Sr3Bi2S6 (R-3m)
functional: MACE-MPA-0+D3(BJ) (machine-learned potential)
atomic volume: 26.4 Å^3/atom

Cu6InSn (P-6m2), biaxially strained by +1.5% in the (0001) plane
functional: r2SCAN
atomic volume: 14.2 Å^3/atom